Computed values

Compound  Symmetry  experiment  Method  Largest atomic spin magnetic moment [μB]
tetragonal Mn2GeS4  I-42m, No. 121  Mn2GeS4 (orthorhombic, Pnma): ordered moment = 4.7 μB (for Mn, 4.2 K)  TASK  4.218